ωB97X-D3(BJ) run on gaseous GeCl3(NEt2), name: trichloro(diethylamino)germane finished: largest Cl-Ge-N angle = 114 degrees